crystal & symmetry & system & method & N(E) within ~0.2 eV of EF [states/eV per atom] \\
\hline
orthorhombic RuRhPtAl3(0 1 0) slab & Amm2 & 4.2 Å film & r2SCAN meta-GGA & 0.551 \\